formula & symmetry & system & theory & remark & result \\
\hline
Mg7Ga4 & P-6m2 & - & sX-LDA & - & density of electronic states g(E) within roughly 0.4 eV on either side of the Fermi level 0.295 states/eV per atom \\
AlB3N3As & Pm & C substituting for N (site 3 of 3), 1 in 12 & vdW-DF-cx & - & density of electronic states g(E) within roughly 0.4 eV on either side of the Fermi level 0.105 states/eV per atom \\
K2ScRuO6 & Fm-3m & - & HSE12s & - & density of electronic states g(E) within roughly 0.4 eV on either side of the Fermi level 0.353 states/eV per atom \\
Ti3VSi2Ge2 & Pmmm & Vac_Ti^{0} center (site 3 of 3), 32-atom cell & DFT (PBEsol) & - & density of electronic states g(E) within roughly 0.4 eV on either side of the Fermi level 0.693 states/eV per atom \\
VCo2Si3 & R3m & Ir_Co center (next to 5 Si and 3 V), 1 in 8 & v2-sregTM & - & density of electronic states g(E) within roughly 0.4 eV on either side of the Fermi level 0.508 states/eV per atom \\
Pt7Cu5 & P4mm & - & LAK & - & density of electronic states g(E) within roughly 0.4 eV on either side of the Fermi level 0.921 states/eV per atom \\
Ta4VMoC4 & P-1 & W substituting for Ta (site 2 of 2), 1 in 12 & r2SCAN meta-GGA & doubtful: the cells may differ in a second way, such as a distortion that only some of them made, so their differences needn't come from the stated change & density of electronic states g(E) within roughly 0.4 eV on either side of the Fermi level 0.520 states/eV per atom \\
Heusler FeCo2Ge & Fm-3m & Mg substituting for Co, 12.5% Mg & DFT-LDA & - & density of electronic states g(E) within roughly 0.4 eV on either side of the Fermi level 1.189 states/eV per atom; spin polarisation near the Fermi level -62.26 %; net spin magnetisation per cell 18.19 Bohr magnetons; maximum local spin moment 2.514 Bohr magnetons \\
Y5Rh2Pd & Fmmm & N_i^{0} center, 32-atom cell & HSEsol & - & density of electronic states g(E) within roughly 0.4 eV on either side of the Fermi level 0.609 states/eV per atom \\
Pt3Ag3Te8 & R-3m & Pt_i^{0} center, 28-atom cell & r2SCAN+D3(BJ)-ATM & - & density of electronic states g(E) within roughly 0.4 eV on either side of the Fermi level 0.461 states/eV per atom \\
Ca5In2 & C2/c & - & DFT (PBEsol) & - & density of electronic states g(E) within roughly 0.4 eV on either side of the Fermi level 0.680 states/eV per atom \\
WMo2Ru5 & Fmm2 & - & HSE12s & - & density of electronic states g(E) within roughly 0.4 eV on either side of the Fermi level 0.629 states/eV per atom \\